## AlB2-type BaGa₂ in P6/mmm, no. 191
WC results
cell volume per atom: 28 A^3/atom

## calcium manganese ruthenium silicide CaMnRuSi₂ in I4̄m2, no. 119, (100) surface, 6.0 Å thick
PBEsol results
work function: 4.1 eV

## plutonium manganese silicide PuMn₂Si₂ in I4/mmm, no. 139, (100) surface, 3.8 Å thick
PBEsol results
remark: doubtful
surface energy per unit area: 2.0 J m-2

## cesium rubidium lanthanum oxide CsRbLa₂O₄ in P6̄m2, no. 187, (112̄0) surface, 3.7 Å thick
r2SCAN results
CBM depth below vacuum: 0.7 eV

## LaTaN2O in Fmmm
HSE06 results
E_form: -2.1 eV per atom

## Al in R-3m, (0001) surface, 14.0 Å film
r2SCAN results
work function: 4.1 eV
experiment: Al (fcc, Fm-3m): work function 4.08 eV

## Co-Ga compound CoGa₂ in Cmcm, no. 63, (001) surface, 17.2 Å thick
HISS results
work function: 4.2 eV

## MoSi2-type Au₂Al
HSE06 results
DOS within ~0.4 eV of EF: 0.195 states/eV per atom

## CsRbK₄O₂Cl₂ in P4/m, no. 83
r2SCAN results
remark: doubtful: the cell and its end members may not have kept one structure
mixing energy relative to RbK₂OCl and CsK₂OCl in the P4/mbm structure: 3.293 meV atom⁻¹

## La-Cu-Zn compound LaCu₂Zn₄ in I4/mmm, no. 139, (101) surface, 8.0 Å thick
r2SCAN results
theoretical band-gap energy: 0.0 eV

## CoPt3 in Pm-3m, Au substituting for Pt, 1 in 24
PET-OMat-S (machine-learned potential) results
substitution energy E_sub: 0.5 eV

## Sc-Zr-Zn compound Sc₄ZrZn in P4/mmm, no. 123, (110) surface, 6.8 Å thick
r2SCAN results
DOS within ~0.2 eV of EF: 1.823 states/eV per atom